Calculated properties

crystal & space group & system & theory & remark & result \\
\hline
amorphous Ta2O5 with 4.7 OH per nm² & - & reaction RuCpEt(CO)2 → Ru(C5H5)Et(CO)* + CO (RuCpEt(CO)2 = dicarbonyl(cyclopentadienyl)(ethyl)ruthenium), 1.27 nm² cell & r2SCAN+rVV10 & one patch of a glass that a learned potential made; the slab has a lower form & bond distance of the new Ru-O bond in the final state 2.22 Å \\
gas-phase reaction RhF3 + H2 → RhHF2 + HF & - & - & ωB97M(2)//PBE0-D3(BJ) & not checked against measurements; oxidative addition wasn't searched & one-step activation enthalpy at 298 K relative to the separated reactants 31.5 kJ/mol \\
β-Si3N4 & P63/m & H at an interstitial site, charge -1, Cs symmetry, local vibrational mode: the 3rd highest of 3, a bend or wag of H across its bonds to Si and Si & DFT-r2SCAN & - & mode kinetic energy fraction on the defect H 0.93; vibration angle of the defect's H atom with respect to the c-axis 89 ° \\
amorphous SiO2 film on amorphous InGaZnO4 & - & Si atom (bonded to 4 O at 1.59 to 1.64 Å; 0.3 Å into the amorphous InGaZnO4 from the interface) in a stack & PBEsol ΔSCF on HSE06 geometries & atoms' shifts narrowly missed their lab check; one small model of the interface; the frozen core made Si's shifts 12% too large in test molecules; includes this model's interface dipole & Si 2p binding energy shift relative to the average inside the amorphous SiO2 -1.61 eV; initial-state shift ΔE_B of the Si 2p level relative to its mean in the interior of the amorphous SiO2 -1.06 eV; Si 2p final-state shift vs. the mean BE inside the a-SiO2 layer -0.55 eV \\
a-InGaZnO4 obtained at a quenching rate of 270 K ps⁻¹ & - & O atom (neighbours Ga at 1.80 Å (which has 4 O), Ga at 1.88 Å (5 O), In at 2.05 Å (6 O)), sample 4, generated by quenching, no defect introduced, smeared by 1 eV, energy axis anchored to the peak position measured for ZnO & LAK with a full core hole on r2SCAN geometries & such values missed their lab check; a learned potential made the glass & O K-edge absorption onset at a cross section of 0.25 Mb 532.74 eV; centre of gravity of the oxygen K-edge X-ray absorption spectrum over 528–548 eV 538.92 eV; position of the 1st of 4 absorption peaks at the O K edge 535.4 eV; energy of the 2nd of 4 maxima in the oxygen K-edge X-ray absorption spectrum 538.9 eV; photon energy at the 3rd of 4 O K-edge absorption maxima 542.8 eV; 4th peak energy in O K-XANES (of 4 peaks) 546.9 eV \\
non-crystalline SiO2 with 4.1 surface OH groups per square nanometer & - & (cyclopentadienyl)indium adsorbed on a full inhibitor layer of (dimethylamino)trimethylsilane (bound by SiMe3(NMe2) + H* → SiC3H9* + C2H7N; 2.8 per nm²), less one molecule per cell,, lateral cell area: 1.45 nm² & transition-state theory on r2SCAN+rVV10 & not checked against measurements; one patch of a glass that a learned potential made; the slab has a lower form; with estimated vibrations & molecular desorption activation energy from the local Arrhenius slope at 250 °C 0.47 eV; log₁₀ of the Arrhenius prefactor for desorption of the intact molecule, in s⁻¹, at 250 °C 16.1; base-10 logarithm of the rate constant for desorption of the intact molecule in s⁻¹ at 150 °C 10.5; base-10 logarithm of the rate constant for desorption of the intact molecule in s⁻¹ at 250 °C 11.6; base-10 logarithm of the rate constant for desorption of the intact molecule in s⁻¹ at 350 °C 12.3 \\
the 180° domain wall on (10-10) in wurtzite SiC & - & the zigzag inversion boundary IDB* & HSE06 on r2SCAN+rVV10 geometries & not checked against measurements & wall energy 483.8 mJ/m²; Peierls energy barrier for one-step translation of the whole domain wall 1018.4 mJ/m² \\
acid dissociation [WO2(H2PO4)(OH)(H2O)2] ⇌ [WO2(HPO4)(OH)(H2O)2]⁻ + H⁺ in water & - & ligand, in any protonation state: phosphate & r2SCAN-D4/SMD//B3LYP-D4 with no outer waters and a literature proton hydration energy & the same calculation in ωB97M-V/SMD missed its lab check; the method's mean absolute error on like measurements is 4.0 log units & acid dissociation constant (pKa) at 25 °C -1.5 \\
breakdown of Ru(PF2)2 already adsorbed on ruthenium (0001) into Ru(PF2)* and PF2* & - & - & RPBE//rev-vdW-DF2 & this method puts whole depositions too far uphill & surface reaction energy ΔE, each adsorbate in its own cell 0.16 eV \\
Pca2₁ Hf0.5Zr0.5O2 with 6.25% Gd on cation sites, compensated by vacancies on 1.56% of O sites & - & ε = 0% (biaxial), (111) film, Hf15Zr15Gd2O63 SQS supercell, uniform P reversal, spacer and polar layers trading places & DFT-PBEsol & the same calculation in r2SCAN+rVV10 missed its lab check; real films switch at far lower fields & homogeneous-switching coercive field from the path's steepest slope, forward 10.4 MV/cm; intrinsic E_c from the steepest slope of the path (backward) 7.2 MV/cm \\
hydroxylated wurtzite ZnO(0001), with 5.6 bridging OH per nm² & - & surface O atom (bonded to H and Zn, and to Al of the adsorbate; 0.7 Å above the adsorbate-free surface's top heavy atom) beside the adsorbed product of the step O-H* + AlCl3 → O-AlCl2* + HCl, coverage 0.92 per nm² & r2SCAN ΔSCF on r2SCAN+rVV10 geometries & its lab check passed, but had no case like this; the slab has an unscreened polarization field; the slab's own field lowers the top's lines by roughly 0.2 eV against the substrate's; the product may have lower forms & O 1s BE (vs. E_vac of the adsorbate-free surface, one-point calibration to experiment) 535.76 eV; oxygen 1s core-electron binding energy shift (ΔCEBE) from the same level in the substrate 2.48 eV; O 1s core-level shift excluding final-state screening, relative to the same line of the substrate 0.84 eV \\
Cl replacing Mo at the (114)[1-10] STGB in C11b MoSi2 & - & one Mo atom replaced by solute per 0.81 nm² of GB, 1.6 Å from the boundary plane & DFT-r2SCAN & not checked against measurements; the solute relaxes over 1 Å off that site & impurity segregation energy with respect to a substitutional lattice site in bulk MoSi2 (negative if bound) -1.66 eV \\
clean W(110) & - & reaction MoOF4 → MoF4* + O* at a full inhibitor layer of butanethiol (bound by BuSH → C4H9* + S* + ½ H2; 2.7 per nm²), less one molecule per cell,, lateral cell area: 1.48 nm² & optB88-vdW//r2SCAN+rVV10 & not checked against measurements & transition-state energy referenced to the reactants at infinite separation -3.49 eV; activation energy from the adsorbed state 0.05 eV; change in transition-state energy on inhibition, inhibited minus uninhibited, most favourable site on each surface 0.14 eV; reaction energy from the separated reactants to the adsorbed products -3.72 eV \\
bare monoclinic HfO2(001) & - & surface O atom (bonded to 4 Hf; 2.9 Å below the adsorbate-free surface's top heavy atom) beside intact adsorbed acetylacetone (enol), coverage 0.95 per nm² & r2SCAN ΔSCF on r2SCAN+rVV10 geometries & its lab check passed, but had no case like this; the surface is metastable, as it has a lower form; at best metastable, as a reacted form is lower; a bond of the surface opens & O 1s BE (vs. E_vac of the adsorbate-free surface, one-point calibration to experiment) 535.92 eV; oxygen 1s core-electron binding energy shift (ΔCEBE) from the same level in the substrate -0.13 eV; O 1s core-level shift excluding final-state screening, relative to the same line of the substrate -0.13 eV; O 1s core-level shift from the substrate line (final-state part only) 0.00 eV \\
SiH overlayer on C54 TiSi2(131) (mixed Si/Ti termination, a < b < c) & - & simulation cell of 1.11 nm² in the surface plane & rev-vdW-DF2 & - & Φ at 8.1 adsorbates per nm² 4.40 eV; adsorbate Bader charge, averaged over the adlayer, at 8.1 adsorbates/nm² -0.17 e; Φ at 13.6 adsorbates per nm² 4.61 eV; adsorbate Bader charge, averaged over the adlayer, at 13.6 adsorbates/nm² -0.14 e; Φ at 16.3 adsorbates per nm² 4.74 eV; adsorbate Bader charge, averaged over the adlayer, at 16.3 adsorbates/nm² -0.13 e \\
gaseous Ge(NH2)2 & - & name: diamidogermanium & ωB97X-D3(BJ) & - & center-to-ligand Ge-N separation 1.827 Å; N-Ge-N bond angle 97 ° \\
thermal ALD of NbSi2 on Si-terminated NbSi2(10-12) from Nb(CH3)3Cl2, then SiH4 & - & doses: 10 Pa for 2 s then 100 Pa for 10 s, with 5 s purges & a mean-field microkinetic model on r2SCAN+rVV10//rev-vdW-DF2 (worse than guessing on published processes) & this model missed its lab check; the model has no sink for the precursor's carbon, so any that stays limits growth; some by-products' volatility is assumed; saturation is unsure, as dense layers rebuild the surface; no growth of NbSi2; that may be false, as this functional puts deposition too far uphill; not yet steady & net Nb deposition per ALD cycle at 100 °C 0.00 atoms/nm²; net Si deposition per ALD cycle at 100 °C 0.0056 atoms/nm² \\
3-atom Ru cluster on the bare RuO2(110) surface & - & most stable flat-lying geometry & DFT-PBEsol & the slab's magnetism may be an artefact & minimum Ru–Ru distance within the cluster 2.31 Å; d_min to surface O 1.91 Å; net atomic charge summed over the cluster, Bader method 1.65 e; net Hirshfeld spin moment of the cluster 0.0 μ_B; adhesion energy from a single-point free-cluster reference at the supported geometry (positive if bound) 9.06 eV \\
GaIrLi2 & F-43m & r2SCAN-relaxed structure & r2SCAN + Boltzmann transport with a constant mean free path & not checked against measurements & [ρ(B) − ρ(0)]/ρ(0) (orbital, B ⊥ J, mean of three axes, Bλ = 100 T nm) 0.55 %; [ρ(B) − ρ(0)]/ρ(0) (orbital, B ⊥ J, mean of three axes, Bλ = 1000 T nm) 20 %; orbital LMR at B × MFP = 100 T nm (mean of three axes) 0.23 %; orbital LMR at B × MFP = 1000 T nm (mean of three axes) 5.3 % \\
isolated TiO2(110) slab of 12 cation layers cleaved from bulk anatase (I41/amd) & - & nothing adsorbed on either face & r2SCAN+rVV10 & not checked against measurements & mean cation q_Bader (cation layer 1 from the surface, two-face average) 2.21 e; mean cation q_Bader (cation layer 2 from the surface, two-face average) 2.28 e; mean cation q_Bader (cation layer 3 from the surface, two-face average) 2.35 e; mean cation q_Bader (cation layer 4 from the surface, two-face average) 2.35 e; mean cation q_Bader (cation layer 5 from the surface, two-face average) 2.36 e; mean cation q_Bader (cation layer 6 from the surface, two-face average) 2.35 e \\
gas-phase reaction [Sn(OMe)2]2 → 2 Sn(OMe)2 & - & - & CCSD(T)//PBE0-D3(BJ) & not checked against measurements & enthalpy of dissociation at 298 K 171.6 kJ/mol \\
defective BaTiO3 in the perovskite structure with 1 O vacancy and 1 Ti-site Ca per 8 f.u. & - & most stable configuration found, fully relaxed, P1 symmetry, pseudocubic a ≤ b ≤ c & DFT-PBEsol & not checked against measurements; a lower form of the perovskite cell exists; functionals give different space groups & unit-cell dimension a 3.946 Å; lattice parameter b 4.097 Å; unit-cell dimension c 4.130 Å; unit-cell volume per formula unit (V/Z) 66.77 Å³; average M–X–M angle between connected octahedra 169.6 ° \\
A-type La2O3 & - & Mn at the La position, net magnetization 4 μB (q = 0), 5 μB (q = -1) & HSE06 + one-dimensional multiphonon theory & a lower electronic state was found; the carrier changes its orbital on the way; one vibration describes it poorly; from an extrapolated curve; such values missed their lab check badly, and real capture can be far faster & electron trapping cross-section at 300 K, direct multiphonon mechanism, trap charge 0 before capture 1.8e-16 cm²; electron trapping cross-section at 150 K, direct multiphonon mechanism, trap charge 0 before capture 1.5e-16 cm²; electron trapping cross-section at 450 K, direct multiphonon mechanism, trap charge 0 before capture 2.1e-16 cm²; direct multiphonon rate coefficient for electron capture at T = 300 K into the defect with initial charge q = 0 2e-09 cm³/s; thermal activation energy of σ_n near 300 K, electron capture at q = 0 0.01 eV \\
gaseous ReBr3⁺ & - & quartet, cation of: rhenium tribromide & ωB97X-D3(BJ) & - & center-to-ligand Re-Br separation 2.291 Å; Br-Re-Br bond angle 120 ° \\